Calculations on the (001) surface of Sr3Pt2Ga [Pnma] with DFT (r2SCAN) yield a workfunction of 2.89 eV. With DFT (r2SCAN), we obtain for Fe3GaSn2 [P6/mmm] a magnetization M of 0.00 μ_B/atom. Calculations on La2GaTe [R-3m] with r2SCAN+rVV10 yield a mass per unit volume of 6.07 g cm⁻³, an energy above the convex hull of competing phases of 113 meV atom⁻¹, a cohesive energy (E_coh) of 4.67 eV atom⁻¹ and a DOS at the Fermi level of 0.60 per eV per atom. With r2SCAN+U, we obtain for Dy2FeSbO7 [Imma] (remark: 4f moments left out) a magnetization M of 0.00 μ_B/atom. Calculations on YCoAl2 [Cmcm] with r2SCAN+rVV10 yield a volume of 17.5 Å^3/atom. Calculations on Pb4MnSn11Te16 [Cm] with r2SCAN+rVV10 yield a mass per unit volume of 6.84 g cm⁻³, an energy above the convex hull of competing phases of 19 meV atom⁻¹ and a cohesive energy (E_coh) of 3.27 eV atom⁻¹. With DFT (r2SCAN), we obtain for HfZrZnN [Cmcm] a formation energy of -1.11 eV atom⁻¹. With band alignment (HSE06, as a correction to r2SCAN), we obtain for a (110) slab of perovskite bismuth indate [Pna2_1] (remark: about 0.7 eV more on a face of like energy; a learned potential puts a cut that couldn't be used 0.13 J/m² lower) a HSE06 valence band offset (hole barrier) from GaAs of 0.83 eV. With HSE06, as a correction to r2SCAN+rVV10, we obtain for the (010) surface of Ag2BeSiS4 [Pc] an ionisation energy (IE) of the most stable crystal face calculated with HSE06 of 6.79 eV and an electron affinity χ calculated with HSE06 of 3.20 eV. Calculations on RaCaO2 [Pnma] with the study of doping limits (r2SCAN, against HSE06's band edges) yield an n-type doping limit below the conduction band minimum of -0.08 eV and a p-type Fermi-level pinning energy above the valence-band maximum of 0.33 eV. Calculations on TmPt5 [Cmmm] with DFT (r2SCAN) yield a mass per unit volume of 19.42 g cm⁻³, an energy above the convex hull of competing phases of 21 meV atom⁻¹ and a DOS at the Fermi level of 0.96 per eV per atom. Calculations on Na2CdSnS4 [I-4] with r2SCAN+rVV10 yield a mass per unit volume of 3.26 g cm⁻³, an energy above the convex hull of competing phases of 51 meV atom⁻¹ and a cohesive energy (E_coh) of 3.35 eV atom⁻¹.